Computed values

MACE-MPA-0 (machine-learned potential) run on La5YAu4Cd2 [I4mm] finished: ΔEf = -0.64 eV per atom